DFT results

F₅LiRbSc in C2/c, #15 by r2SCAN → mean Bader basin volume (Rb) 25.5 Å³, mean Bader basin volume (Li) 3.3 Å³, mean Bader basin volume (Sc) 8.1 Å³, mean Bader basin volume (F) 17.4 Å³
CuGe₂Ni₉ in P4/mmm, #123 by r2SCAN → mean Bader basin volume (Ni) 10.7 Å³, mean Bader basin volume (Cu) 10.6 Å³, mean Bader basin volume (Ge) 12.3 Å³
AgF₁₁Zr₂ in Ibam, #72 by r2SCAN → mean Bader basin volume (Ag) 15.1 Å³, mean Bader basin volume (Zr) 10.1 Å³, mean Bader basin volume (F) 15.4 Å³
C₂Fe₂O₇ in C2/c, #15 by r2SCAN+U+rVV10 → mean Bader basin volume (Fe) 9.0 Å³, mean Bader basin volume (C) 3.0 Å³, mean Bader basin volume (O) 15.4 Å³
Al₃MgPd₃ in R3̄m, #166 by r2SCAN → mean Bader basin volume (Mg) 5.6 Å³, mean Bader basin volume (Pd) 26.1 Å³, mean Bader basin volume (Al) 9.5 Å³
I₆NaPb₂Tl in R3, #146 by r2SCAN+rVV10 → mean Bader basin volume (Na) 10.4 Å³, mean Bader basin volume (Tl) 33.4 Å³, mean Bader basin volume (Pb) 27.0 Å³, mean Bader basin volume (I) 53.4 Å³
BaNd2MnS5 in I4/mcm by r2SCAN → mean Bader basin volume (Ba) 26.5 Å³, mean Bader basin volume (Nd) 18.5 Å³, mean Bader basin volume (Mn) 12.8 Å³, mean Bader basin volume (S) 27.8 Å³
In₂LaSr in Pmmm, #47 by r2SCAN → mean Bader basin volume (Sr) 22.0 Å³, mean Bader basin volume (La) 26.4 Å³, mean Bader basin volume (In) 39.7 Å³